DFT results

| Formula | Symmetry | Case | Method | Remark | Result |
|---|---|---|---|---|---|
| calcite-type titanium borate | - | - | AM05 | - | DOS near E_F (about ±0.2 eV) 0.644 states/eV per atom; electron spin polarization in an energy window around E_F 99.97 %; largest on-site spin moment 0.917 μ_B |
| CoTi | Pm-3m, no. 221 | at 12 GPa | GGA-PBEsol | doubtful | DOS near E_F (about ±0.2 eV) 1.160 states/eV per atom; largest on-site spin moment 0.521 μ_B; direction-averaged Drude plasma frequency 5.964 eV |
| Fe2GaN3 | Imm2 | +2.4% biaxial strain in the (100) plane | GGA-PBE | - | DOS near E_F (about ±0.2 eV) 0.657 states/eV per atom; E(ε) − E(0) 12.49 meV per atom; average in-plane normal stress (+ tensile, − compressive) 7.942 GPa |
| ordered Ga₀.₂₅Al₀.₇₅ | C2/m, no. 12 | +3% biaxial strain in the (001) plane, other dimensions held | GGA-PBE | - | DOS near E_F (about ±0.2 eV) 0.415 states/eV per atom; E(ε) − E(0) 13.29 meV per atom; average in-plane normal stress (+ tensile, − compressive) 3.907 GPa |